Simulation summary

- bare Ir(111), surface Ir atom (bonded to H and 9 Ir, and to Si of the adsorbate; 0.2 Å above the adsorbate-free surface's top heavy atom) beside reacted SiH2 (split into SiH (on Ir) and H (on Ir)), coverage 0.98 per nm²: PBEsol ΔSCF on r2SCAN+rVV10 geometries (remark: its lab check passed, but had no case like this; other products may be lower) E<sub>B</sub>(Ir 4f7/2) (E<sub>F</sub> = 0, calibrated to one experimental line) 60.68 eV, Ir 4f7/2 core-level shift with respect to the substrate line -0.12 eV